formula & symmetry & case & theory & ΔE$_{sub}$ [eV] \\
\hline
cubic monocalcium silicate perovskite & Pm$\bar{3}$m, No. 221 & Re atom occupying a Si lattice site (Re$_{Si}$), substituted fraction x = 1/8 & r2SCAN+D3(BJ)-ATM & 5.7 \\